Calculated properties

r²SCAN+rVV10 gives a P atom (bonded to 3 C and Au) of gaseous trimethyl(trimethylphosphine)gold (AuMe3(PMe3)) (gas phase, single molecule) a bond length P-C of 1.82 Å and a bond length P-Au of 2.32 Å.